The (11-20) face of ordered Cd0.6Zn0.4S0.4Te0.6 in R3m (slab thickness = 6.4 Å) was studied in HSE12s, where its ionization energy equals 6.02 eV.
Within HSE06@PBE, an ultrathin sheet of CdCl2-type cadmium(II) bromide in R-3m (number of layers: 1) is found to have an ionization energy of 7.99 eV.
An ultrathin sheet of ordered PtS0.75Se1.25 was studied in TASK (remark: doubtful), where its ionization energy equals 6.00 eV.
Within SG4, an ultrathin sheet of ScBiSb2Se6 in Cm (number of layers: 1) (remark: doubtful) is found to have an ionization energy of 5.18 eV.
The (100) face of ordered Si0.5Ge0.25Sn0.25 in P2/m (13.3-Å-thick slab passivated with hydrogen) was studied in HSE06 hybrid DFT, where its ionization energy equals 4.47 eV.
In substituting for Zn in a sheet of SnZnS2 (1 in 8) was studied in r2SCAN+D3(BJ)-ATM (remark: doubtful), where its ionization energy equals 5.17 eV.
The (100) face of NiGaO3 in R-3 (slab thickness = 8.2 Å) was studied in r2SCAN meta-GGA, where its ionization energy equals 7.19 eV.
Within HSE06 hybrid DFT, the (11-20) face of InB3N4 in P3m1 (slab thickness = 4.1 Å) is found to have an ionization energy of 5.55 eV.
The (001) face of CuZrF6 (copper(II) hexafluorozirconate) in C2/m (slab thickness = 12.4 Å) was studied in HSE06 hybrid DFT (remark: doubtful), where its ionization energy equals 10.28 eV.
A (100) film of CaAl2Te4 (about 12 Å thick (on the ordered crystal's own axes), with Se for the outermost Te) was studied in DFT (PBEsol), where its ionization energy equals 5.67 eV.
An ultrathin sheet of ZrSn2S2Se4 in C2/m (2-layer-thick film) was studied in rVV10, where its ionization energy equals 6.03 eV.
A sheet of ZrSnS2Se2 in Pmn21 (3 layers) was studied in MS-B86bl, where its ionization energy equals 6.14 eV.